Simulation summary

crystal  symmetry  method  energy of formation [eV per atom]  expt.
NaTaB2O6  P2_1  HSE06  -2.63  -
Mn3Co6Ge2As  P-3m1  r2SCAN  -0.25  -
Ti2Nb2Ga  I4/mmm  r2SCAN  -0.15  -
PbAuO2  P-1  r2SCAN  -0.72  -
BaLuF5  I4/mcm  r2SCAN  -4.31  -
Mg5CdAs4  P3m1  r2SCAN+rVV10  -0.66  -
TiNiGa  P63/mmc  r2SCAN  -0.54  -
ReSi  Pm-3m  PBE  -0.15  ReSi (cubic, P213): formation enthalpy -10.2 kcal/mol, or -0.221 eV/atom